DFT results

According to r2SCAN+rVV10, the reaction Si-C + H2S → Si-SH + H-C of one molecule with one Si-C bond in organosilicate glass (SiCOH) with 25% of the bridging O atoms replaced by CH<sub>2</sub> (Si<sub>32</sub>C<sub>16</sub>O<sub>48</sub>H<sub>32</sub> supercell) (at one 1.86 Å bond picked as typical, with the attacked Si bonded to 2 O and 2 C, and the leaving C to 2 H and 2 Si at angles of 107°, 110° and 115° to the bond, at the transition state) (remark: the glass is a bond-switching model) has an imaginary wavenumber with the rest of the glass held still of 470 cm-1, a distance from the attacked Si to the leaving C of 2.36 Å, a distance from the attacked Si to the molecule's S of 2.84 Å, a distance from the molecule's S to the transferred H of 1.92 Å and a distance from the leaving C to the transferred H of 1.21 Å.